Computed values

purple plague (AuAl2) (space group Fm-3m) | DFT (LDA) (remark: doubtful) | density of states within about 0.4 eV of the Fermi level: 0.339 states/eV per atom
Au4 La1 Mg1 Zn2 (space group R-3m, no. 166), (10-10) face, 3.9 Å thick | DFT-r2SCAN | work function: 4.02 eV
iridium pernitride (space group P21/c, no. 14), (0 1 0) face, 7.3 Å thick | rMS-RPBEl (remark: doubtful: it includes the strain energy of another functional's geometry) | surface energy: 2.28 J/m2
As2 In5 P2 Sb1 (space group Cm, no. 8), (0 1 0) face, 8.6 Å thick | mBEEF (remark: doubtful: it includes the strain energy of another functional's geometry) | surface energy: 0.51 J/m2
C1 N6 Ti7 (space group C2/m, no. 12), neutral missing N atom (site 1 of 3), 42 atoms per supercell, pure elements as reference | DFT-PBEsol | formation energy: 2.82 eV
Al1 N6 Sc4 Y1 (space group C2/m, no. 12), neutral missing N atom (site 1 of 4), 36 atoms per supercell, pure elements as reference | DFT-PBEsol | formation energy: 3.15 eV
Ir5 W4 Zn1 (space group P4/mmm, no. 123), neutral interstitial C atom, 40 atoms per supercell, pure elements as reference | DFT-r2SCAN (remark: doubtful) | formation energy: 1.10 eV
NaH2I (space group P21/m), Te substituting for I, 1 in 8 | SCAN+rVV10 | net spin moment of the cell: 0.999 μB | largest spin moment on one atom: 0.448 μB
MnPdNiGa (space group I-4m2), (100) surface, 5.7 Å film | HISS | density of states within about 0.2 eV of the Fermi level: 0.337 states/eV per atom | spin polarisation near the Fermi level: -1.56 % | largest spin moment on one atom: 4.603 μB
Fe1 Ni4 Pt3 (space group Immm, no. 71), (0 1 0) face, 5.6 Å thick | DFT-HSE06 | density of states within about 0.2 eV of the Fermi level: 0.274 states/eV per atom | largest spin moment on one atom: 3.647 μB
B4 Ti3 (space group C2/m, no. 12), Ga atom occupying a B lattice site (3-fold site), 1 in every 20 substituted | HSEsol | density of states within about 0.4 eV of the Fermi level: 0.247 states/eV per atom
In1 Si1 Te3 (space group P-31m, no. 162), Bi atom occupying a Si lattice site, Bi doping level: 16.7% | HSE06+D3(BJ) | calculated gap between filled and empty levels: 0.000 eV
Ga1 In2 Sb3 (space group P3m1, no. 156), Sn atom occupying a Sb lattice site (site 4 of 6), 1 in every 18 substituted | DFT-HSE06 | calculated gap between filled and empty levels: 0.000 eV
Y5Ag (space group P4/mmm), Zr substituting for Y (site 1 of 3), 1 in 20 | DFT-r2SCAN | substitution energy: 0.25 eV
Br6 Cs2 Mo1 (space group Fm-3m, no. 225), neutral interstitial He atom, 36 atoms per supercell, pure elements as reference | DFT-PBEsol | formation energy: 0.24 eV
Ge2BiSbSe5 (space group Cm) | DFT (LDA) (remark: doubtful: the cell and its end members may not have kept one structure) | energy of mixing from Ge2Bi2Se5 and Ge2Sb2Se5 in the Cm structure: 1.925 meV/atom